substitutional Zr on the Pd site in amorphous Pd$_{80}$Si$_{20}$, averaged over the different sites | r²SCAN (remark: not checked against measurements; a learned potential made the glass; some hops differ from the host atom's; sites were chosen for an easy hop of the host's atom) | binding energy of the solute–V_Pd pair at neighbouring sites (positive = bound): 0.08 eV